Computed values

crystal; space group; system; theory; vacuum work function [eV]
Mg2Rh; Cmcm; (010) surface, film thickness 13.6 Å; r2SCAN meta-GGA; 3.7
BaCaZn; P4/nmm; (100) surface, film thickness 9.6 Å; DFT (PBEsol); 2.8